We ran optB88-vdW on the (10-10) L11 NiCu surface (5.0 Å slab) and found that its density of states within about 0.2 eV of the Fermi level is 1.314 states/eV per atom.